Calculated properties

GGA-PBEsol gives TaNiAl2 (space group P4/mmm) a theoretical band gap of 0.00 eV.
HSE06+D3 predicts that YSeI (space group Pmmn) (-3% biaxial strain in the (001) plane, other dimensions held) has a theoretical band gap of 2.87 eV.
HSE predicts that CsRb2InBr3Cl (space group Pm) (-0.8% biaxial strain in the (001) plane) has a theoretical band gap of 4.13 eV.
HSE predicts that LiRbKSb (space group F-43m) has a theoretical band gap of 0.48 eV.
HLE17 gives KSi (space group P3m1) a theoretical band gap of 0.00 eV.
HSE12s gives BaPtGaSn$_{2}$ (space group Fmm2) a theoretical band gap of 0.00 eV.
HISS gives Cu$_{2}$AlBS$_{4}$ (space group I-4) a theoretical band gap of 3.49 eV.
r2SCAN+D4 gives Ag2P2O7 (space group C2/m) (remark: doubtful: the gap is so narrow that the bands may be crossed or inverted) a theoretical band gap of 0.03 eV.
HSE predicts that Rb$_{2}$AsAgCl$_{6}$ (space group Fm-3m) (on the lattice of Rb2ScAgCl6) has a theoretical band gap of 2.20 eV.
HSE predicts that GaAlN2 (space group P4/nmm) has a theoretical band gap of 3.39 eV.
HSE03+SOC gives Ta$_{2}$W$_{2}$Nb (space group C2/m) a theoretical band gap of 0.00 eV.
PBE0 predicts that K3H3BrCl2I3 (space group P1) has a theoretical band gap of 5.72 eV.